Task: estimate the PBEsol result for In2SrBa2As4 [C2/m, No. 12].
Answer: modulus of rigidity (Hill average) 20.53 GPa, VRH Young's modulus 52.70 GPa, isotropic Poisson ratio (VRH) 0.284, aggregate compressional wave velocity V_P 3.469 km s⁻¹, v_t (polycrystal) 1.907 km s⁻¹ and Θ_D (elastic) 205.7 K

Task: estimate the PBEsol result for LiTa3O8 [P21/c].
Answer: modulus of rigidity (Hill average) 66.54 GPa, VRH Young's modulus 167.3 GPa, max. Γ phonon freq. (computed cell) 909.5 cm-1, isotropic Poisson ratio (VRH) 0.257, aggregate compressional wave velocity V_P 4.972 km s⁻¹ and v_t (polycrystal) 2.844 km s⁻¹